First-principles data

According to revPBE, neutral antisite antimony on the tellurium sublattice (3-fold site) in a sheet of Sb2Te3 (35-atom supercell) (remark: doubtful) has a net magnetic moment of the simulation cell (spin only) of 0.397 μB and a highest spin magnetic moment among all atomic sites of 0.013 μB.
According to DFT (PBEsol), a neutral As vacancy (site 3 of 3) in InAlPAs (P3m1) (36-atom cell) (remark: doubtful) has a net magnetic moment of the simulation cell (spin only) of 0.333 μB and a highest spin magnetic moment among all atomic sites of 0.025 μB.